Simulation summary

compound  symmetry  case  functional  remark  result
(-111)-oriented monoclinic ZrO2 after surface hydroxylation (4.5 × 10¹⁴ OH/cm² in bridging sites)  -  Cl atom (bonded to Zr of the surface) of reacted Cl2 (split into Cl (on Zr) and ClHO (with OH from the slab, on Zr)), coverage 0.75 per nm²  HSE06 ΔSCF on r2SCAN+rVV10 geometries  not checked against measurements; other products may be lower  chemical shift ΔEb of the chlorine 2p3/2 binding energy relative to chlorine bonded to chlorine in Cl2 vapour -5.31 eV
MoCl5 adsorbed on Si-CH3-terminated a-SiO2 (4.1 Si-CH3 nm⁻²)  -  coverage 0.69 per nm², intact  RPBE-D3//r2SCAN+rVV10  not checked against measurements; one small patch, and a learned potential made the glass  E_ads (negative for stable adsorption) -0.61 eV
α-tantalum  -  ruthenium at a substitutional site (RuTa)  RPBE  the same calculation in PBEsol missed its lab check  isotropic elastic dipole (positive for lattice expansion) -6.5 eV
[WO2(C6H5O3)(OH)(H2O)] in aqueous solution  -  octahedral, singlet, ligand bound by 1 carbonyl O and 1 phenolic O; ligand, in any protonation state: maltolate  B3LYP-D4/C-PCM with 12 explicit outer waters  -  mean bond length from W to the ligand's phenolic O 2.029 Å; mean bond length from W to the ligand's carbonyl O 2.221 Å; average W–O(oxo) bond length 1.742 Å; mean W–OH bond distance 1.925 Å; average W–O distance to the coordinated water molecules 2.307 Å; number of hydrogen bonds donated to outer-sphere water molecules 3
elementary step SiF4* → SiF3* + F* on the Si-terminated (011) surface of PtSi (axes b < a < c)  -  -  rev-vdW-DF2  -  transition-state F–Si bond length for the bond being broken 1.74 Å; absolute value of the transition-state imaginary frequency, frozen slab 58 cm⁻¹; net Bader charge of the adsorbate at the transition state -0.44 e; E_ZPE(TS) − E_ZPE(IS) -0.04 eV
amorphous indium gallium oxide with an atomic In:Ga ratio of 1:1  -  In atom (bonded to 5 O; 3.92 Å from the defect) at an O vacancy holding two H (charge 0; as two H on metals; the missing O was bonded to 2 In and 1 Ga; nearest metals Ga at 1.9 Å, In at 2.1 Å, In at 2.2 Å, Ga at 3.6 Å and In at 3.7 Å)  DFT-r2SCAN  such values missed their lab check, which had only other elements; a learned potential made the glass; the sign means little, as η is near 1  ¹¹⁵In C_Q 152 MHz; electric field gradient asymmetry parameter 0.95
amorphous indium gallium oxide with an atomic In:Ga ratio of 1:2  -  O atom (bonded to 2 In and 2 Ga; 2.89 Å from the defect) at an O vacancy (charge 0; the missing O was bonded to 2 In and 2 Ga; nearest metals Ga at 1.5 Å, In at 1.9 Å, In at 2.3 Å, Ga at 2.5 Å and Ga at 3.4 Å)  HSE06 on r2SCAN geometries  such values missed their lab check; a learned potential made the glass  NQCC C_Q for ¹⁷O 3.07 MHz
amorphous In-Ga-Zn-O (In:Ga:Zn = 1:3:6)  -  Zn atom (bonded to 5 O; 3.28 Å from the defect) at an O vacancy holding two H (charge 0; as two H on metals; the missing O was bonded to 1 In, 1 Ga and 1 Zn; nearest metals Ga at 2.2 Å, Zn at 2.2 Å, In at 2.3 Å, Zn at 3.3 Å and Zn at 3.5 Å)  LAK on r2SCAN geometries  such values missed their lab check; a learned potential made the glass  C_Q (e²qQ/h) of ⁶⁷Zn 20.8 MHz
gas-phase conversion of MoF5 to MoF4I via protonolysis by HI with release of HF  -  -  transition-state theory with Eckart tunneling on PBE0-D3(BJ)//ωB97X-D3(BJ)  the same calculation in ωB97M-V missed its lab check on rates  log10 rate constant (cm3 molecule-1 s-1, 100 °C, high-P limit) -15.0; log10 rate constant (cm3 molecule-1 s-1, 200 °C, high-P limit) -14.7; log10 rate constant (cm3 molecule-1 s-1, 300 °C, high-P limit) -14.4; log10 rate constant (cm3 molecule-1 s-1, 400 °C, high-P limit) -14.2
perovskite-phase SrTiO3 with Ce occupying 1 of the Ti sites in 4 formula units  -  stress-free, space group P1, pseudocubic axes a ≤ b ≤ c  r2SCAN+rVV10  not checked against measurements; the cell is polar, so this may be a frozen ferroelectric's response; omits the quantum motion that keeps real SrTiO3 non-polar; includes local shifts around the defects  point-charge polarization with formal ionic charges 21.5 μC/cm²
hydrogenated a-SiC containing 42 atom % H (Si40C44H60 supercell)  -  reaction Si-CH3 + H2O → Si-OH + CH4 of one molecule with one Si-CH3 bond, at one 1.88 Å bond picked as typical, with the attacked Si bonded to 4 C, and the leaving C to 3 H and 1 Si at angles of 106°, 108° and 120° to the bond, in the product  r2SCAN+rVV10  the glass is a bond-switching model  distance from the molecule-derived O to the attacked Si site 1.67 Å
wurtzite ZnO  P63mc  Al on Zn's site next to N on O's site, charge 0, atom: O with 1 Al at 1.81 Å and 3 Zn at 2.01 to 2.05 Å, 1.8 Å from the defect  DFT-r2SCAN  -  ground-state q_Bader(O) -1.43 e; change in O Bader charge relative to the perfect crystal -0.16 e
O in place of one Si atom in the top plane of the Ni/Si-terminated NiSi(010) surface  -  axes b < a < c, O relaxes off the site  rev-vdW-DF2  a host atom moved far off its site  vertical position of O above the clean surface's outermost atoms -0.02 Å; O off-centering distance 2.22 Å; r(O–nearest Si) 1.68 Å; r(O–nearest Ni) 1.93 Å; net charge on oxygen (Bader partitioning) -1.32 e; maximum displacement of the host atoms 1.28 Å
tetragonal NbTe4 (niobium tetratelluride)  P4/mcc  r2SCAN structure  DFT-HSE06  without dispersion, so weakly bound layers or chains may lie too far apart  ρ₀λ product along a (constant mean free path approximation) 78.6 ×10⁻¹⁶ Ω m²; resistivity–mean free path product for transport along c, constant-λ approximation 22.3 ×10⁻¹⁶ Ω m²; constant-mean-free-path ρλ (harmonic mean over the three principal axes) 42.7 ×10⁻¹⁶ Ω m²
vapor-phase HCl addition to MoO2Cl2 producing MoO(OH)Cl3  -  -  ωB97M-V//ωB97X-D3(BJ)  not checked against measurements; part of the path wasn't followed, so the barrier may be higher  enthalpy of the singlet transition state relative to the separated reactants at 298 K 64.3 kJ/mol
an O vacancy in amorphous In-Ga-Zn oxide (In:Ga:Zn = 2:1:2)  -  Fermi level at the conduction band minimum, against ½O2  HISS  a learned potential made the glass; not checked against measurements; some of its traps are shallow in r2SCAN, and may ionise in a larger cell  σ of the defect formation energy E^f over all sampled sites for q = 0 0.41 eV
(10-14) twin plane in WC-type WC  -  -  RPBE  not checked against measurements  grain boundary energy 3.012 J m⁻²
tetragonal ZrO2 in P42/nmc with Gd at 6.25% and Ge at 3.12% of the cation sites and O vacancies at 1.56% of the O sites for charge neutrality  -  stress-free, one quasi-random Zr29Gd2GeO63 cell  DFT (LDA)  not checked against measurements  one third of the trace of the optical dielectric tensor 5.47
amorphous InGaZnO4  -  H atom (neighbours Zn at 1.85 Å (which has 4 O); nearest O at 2.37 and 2.59 Å) with the most spin in its sphere at interstitial H (charge 0; as H on metal; nearest metals Zn at 1.9 Å, In at 2.7 Å, Ga at 2.9 Å, Ga at 3.2 Å and In at 3.2 Å)  LAK on r2SCAN geometries  a learned potential made the glass; the structure isn't a minimum in HSE06; this form is never the stable one in HSE06  isotropic hyperfine coupling a_iso(¹H) 1099 MHz; principal value of A(¹H) with the smallest magnitude 1094 MHz; principal value of A(¹H) with the second-largest magnitude 1100 MHz; principal value of A(¹H) with the largest magnitude 1102 MHz
the reaction Al(CH3CH(CH2)CH3)Br* → AlBr* + CH3CH(CH2)CH3* on Al-terminated Al3Ta(110)  -  -  RPBE//rev-vdW-DF2  this method puts whole depositions too far uphill; the surface itself rearranges  ΔrE for separately adsorbed species 0.61 eV
Mn at the coincidence interface of Cu(111) with N-terminated wurtzite AlN(000-1)  -  one solute atom per 0.72 nm², matched at 13:9 surface cells, rotated by 13.9°, AlN strained by -2.2% and -2.2%  RPBE  not checked against measurements; an idealized interface, with no sites tried inside the AlN  ΔE_seg for the most stable segregation site, bulk Cu substitutional reference (negative = attractive) -0.77 eV
cubic indium(III) oxide  -  interstitial oxygen (O_i), charge +2  DFT-r2SCAN  such values missed their lab check, which had only other elements  initial-state In 3d BE shift vs. pristine bulk (one atom, 3.7 Å from defect center) 0.94 eV; initial-state In 3d BE shift vs. pristine bulk (one atom, 4.3 Å from defect center) 0.96 eV
bare Mo(110)  -  C atom (in CO; bonded to O, and to 3 Mo of the surface) of reacted CO2 (split into O (on Mo) and CO (on Mo)), coverage 0.89 per nm²  PBEsol ΔSCF on r2SCAN+rVV10 geometries  other products may be lower  C 1s core-level binding energy relative to EF (calibrated against one experimental peak) 284.92 eV
F-43m GaAs with [S_As] = 1.4×10²¹ cm⁻³ (6.25% of As sites)  -  periodic array of neutral dopants, at the undoped r2SCAN lattice, no spin-orbit coupling  TASK on r2SCAN geometries  not checked against measurements  number of conduction-band electrons per donor 1